{"compound": "LaNO4", "space_group": "I41/amd", "system": "(110) surface, 5.0 Å film", "method": "GGA-PBE", "average nearest-neighbor distance [Å]": 1.564, "slab thickness d between the centres of the outermost atoms [Å]": 4.182, "minimum interatomic distance [Å]": 1.303}
{"compound": "ordered Mg0.5Zn0.5O (100) surface", "space_group": "Pmn21, No. 31", "system": "9.9 Å thick film", "method": "GGA-PBE", "average nearest-neighbor distance [Å]": 1.948, "slab thickness d between the centres of the outermost atoms [Å]": 8.289, "minimum interatomic distance [Å]": 1.889}
{"compound": "AuAgAl", "space_group": "R3m", "system": "(11-20) surface, 7.4 Å film", "method": "GGA-PBEsol", "average nearest-neighbor distance [Å]": 2.593, "slab thickness d between the centres of the outermost atoms [Å]": 5.974, "minimum interatomic distance [Å]": 2.548}
{"compound": "HfNbN2 (001) surface", "space_group": "Pmmn, No. 59", "system": "5.3 Å thick film", "method": "GGA-PBEsol", "average nearest-neighbor distance [Å]": 2.144, "slab thickness d between the centres of the outermost atoms [Å]": 3.898, "minimum interatomic distance [Å]": 2.135}